compound	theory	remark	transition-state enthalpy at 298 K (relative to the separated reactants, singlet path, step 2 of 2) [kJ/mol]
gas-phase ligand-exchange reaction WO2Cl2 + AlH(CH3)2 → WH(O)2Cl + Al(CH3)2Cl	r²SCAN-D4//ωB97X-D3(BJ)	not checked against measurements	-71.2